First-principles data

1. uncharged aqueous species [Ga(C₂H₄NO₂)₃], octahedral, singlet, ligand bound by 3 amine N and 3 carboxyl O; ligand, in any protonation state: glycinate: B3LYP-D4/C-PCM with no outer waters shortest Ga–O bond distance to the ligand's carboxyl O 1.994 Å, longest bonded Ga–O(carboxy) distance 2.000 Å, minimum Ga–N_amine distance 2.076 Å, longest Ga–N(amine) bond length 2.092 Å